First-principles data

PET-OMat-S (machine-learned potential) run on Mg2Al2Se3Te2 in P-3m1, neutral Mg-on-Al antisite, 63-atom cell, from the pure elements (remark: doubtful: it includes the strain energy of another functional's geometry) finished: E_form = -0.22 eV
optB88-vdW run on K2CdSnS4 in I-42m, (001) surface, 10.1 Å film finished: VBM depth below vacuum = 5.86 eV
r²SCAN run on tetragonal BaPb2F5I(100) surface in P4/nmm, no. 129, 9.0 Å thick finished: theoretical E_gap = 3.30 eV
r²SCAN run on tetragonal NbV4Fe5(110) surface in P4/mmm, no. 123, 5.9 Å thick (remark: doubtful) finished: surface energy = 2.39 J/m²
PBEsol run on TaTi5 in P6/mmm finished: V/N = 16.6 Å³/atom
PBEsol run on tetragonal V8Ru in I4/mmm, no. 139 finished: average DOS within approximately ±0.2 eV of the Fermi level = 1.221 states/eV per atom, Hill-averaged shear modulus GH = 54.28 GPa, Hill Young's modulus EH = 150.3 GPa, second-order elastic constant C11 = 333.2 GPa, second-order elastic constant C12 = 149.2 GPa, second-order elastic constant C13 = 164.2 GPa
PBEsol run on monoclinic Nb2Te3 in C2/m, no. 12 finished: formation energy from the elements = -0.47 eV/atom
r2SCAN+D3(BJ) run on orthorhombic Sc3CP(110) surface in Cmcm, no. 63, 13.3 Å thick finished: average DOS within approximately ±0.2 eV of the Fermi level = 0.769 states/eV per atom